Compound  Functional  Remark  Result
diffusive transport of titanium in the bulk of copper  rev-vdW-DF2  the same calculation in r2SCAN missed its lab check  activation energy including any defect formation 1.77 eV
grain-boundary diffusion of W along the (11-22)[1-100] symmetric tilt boundary of hcp Ru  GGA-PBEsol  the same calculation in r2SCAN missed its lab check  activation energy including any defect formation (along [1-100]) 4.55 eV; activation energy including any defect formation (along [11-2-3]) 3.86 eV; activation energy in the easiest direction minus the bulk's -1.69 eV; activation energy in the easiest direction minus the bulk's, plus the segregation energy -1.87 eV
Pd diffusion along the Σ11 (113)[1-10] symmetric tilt grain boundary in fcc Rh  GGA-PBEsol  the same calculation in r2SCAN missed its lab check  activation energy including any defect formation (along [1-10]) 2.66 eV; activation energy including any defect formation (along [33-2]) 3.64 eV; activation energy in the easiest direction minus the bulk's -1.28 eV; activation energy in the easiest direction minus the bulk's, plus the segregation energy -1.44 eV
diffusive transport of fluorine in the bulk of iridium  RPBE  the same calculation in r2SCAN missed its lab check  activation energy including any defect formation 2.81 eV